Computed values

| crystal | symmetry | case | method | remark | maximum zone-center phonon frequency (no LO-TO splitting) [cm^-1] |
|---|---|---|---|---|---|
| Au7Ge | Fm-3m | - | DFT (PBEsol) | without LO-TO splitting | 153 |
| HfGeO4 | P-4m2 | - | SevenNet-l3i5 (machine-learned potential) | without LO-TO splitting | 726 |
| rhombohedral Mg2YAsO6 | R3 | - | SevenNet-l3i5 (machine-learned potential) | without LO-TO splitting | 689 |
| monoclinic strontium gold selenide (SrAuSe2) | C2/m | - | DFT (PBEsol) | doubtful: the cells may differ in a second way, such as a distortion that only some of them made, so their differences needn't come from the stated change; without LO-TO splitting | 203 |
| hexagonal UHg2 intermetallic | P6/mmm | - | PET-OMat-S (machine-learned potential) | without LO-TO splitting | 112 |
| tetragonal magnesium zinc oxide (MgZnO2) | I-42d | +1.5% (001) biaxial strain | DFT (PBEsol) | without LO-TO splitting | 536 |
| orthorhombic Zr2Ta2CN3 | Imm2 | - | SevenNet-l3i5 (machine-learned potential) | without LO-TO splitting | 550 |
| Cd2HgS2Se | Imm2 | - | Stillinger-Weber (force field) | without LO-TO splitting | 368 |
| hexagonal cesium silver gold selenide (Cs2AgAuSe2) | P-6m2 | - | LDA+SOC | without LO-TO splitting | 172 |
| cubic Mg2Ni intermetallic | Fm-3m | - | CHGNet 0.3.0 (machine-learned potential) | without LO-TO splitting | 234 |
| MgSc2HfO6 | R-3 | - | DFT (PBEsol) | without LO-TO splitting | 659 |
| tetragonal BeAg2GeS4 | I-42m | - | PET-MAD-S 1.6 (machine-learned potential) | without LO-TO splitting | 562 |
| tetragonal Ga4BP5 | I-4m2 | - | MACE-MPA-0 (machine-learned potential) | without LO-TO splitting | 502 |
| Co5Pb | Cmmm | - | MACE-MPA-0 (machine-learned potential) | without LO-TO splitting | 215 |
| monoclinic C16H6Cl2N4 | P21/c | 2 GPa | rVV10 | without LO-TO splitting | 3137 |
| tetragonal Zr3Au2In intermetallic | P4/mmm | - | PET-MAD-S 1.6 (machine-learned potential) | without LO-TO splitting | 184 |
| tetragonal LaIrGa5 intermetallic | P4/mmm | - | PET-OMat-S (machine-learned potential) | without LO-TO splitting | 212 |
| tetragonal manganese tungsten boride (MnWB) | P4/mbm | - | HISS | doubtful; without LO-TO splitting | 640 |
| orthorhombic MgTiZnGa intermetallic | Pmmm | - | DFT (PBEsol) | without LO-TO splitting | 324 |
| tetragonal BaAgPO4 | I-4 | - | SevenNet-0 (machine-learned potential) | without LO-TO splitting | 924 |
| Fe2Co2Al | R-3m | - | DFT (PBEsol) | without LO-TO splitting | 366 |
| tetragonal FeRhNi2 intermetallic | P4/mmm | - | DFT (PBEsol) | without LO-TO splitting | 268 |
| CoZnAl2 | Cmcm | - | MACE-MPA-0 (machine-learned potential) | without LO-TO splitting | 346 |
| C34H42N6NiS4 | P-1 | at 2 GPa | r2SCAN+D3(BJ) | without LO-TO splitting | 3244 |
| tetragonal lanthanum disilicide | I41/amd | lattice fixed to that of CmSi2 | DFT (r2SCAN) | without LO-TO splitting | 432 |
| cubic Cd2Gd intermetallic | Fd-3m | - | SevenNet-0 (machine-learned potential) | without LO-TO splitting | 152 |
| In5Ga3N4As4 | R3m | - | PET-MAD-S 1.6 (machine-learned potential) | without LO-TO splitting | 571 |
| orthorhombic Ge2H6O2Se | Cmcm | - | rVV10 | without LO-TO splitting | 2133 |
| monoclinic In3PbBi intermetallic | P21/m | - | MACE-MPA-0 (machine-learned potential) | doubtful; without LO-TO splitting | 87 |
| trigonal Hf2W7 intermetallic | P-3m1 | - | PET-OMat-S (machine-learned potential) | without LO-TO splitting | 190 |
| Hf5Mn4Ru | P4/mmm | - | DFT-LDA | doubtful; without LO-TO splitting | 242 |
| cubic methane | I-43m | 1 GPa | PET-MAD-S 1.6+D3(BJ) (machine-learned potential) | without LO-TO splitting | 3150 |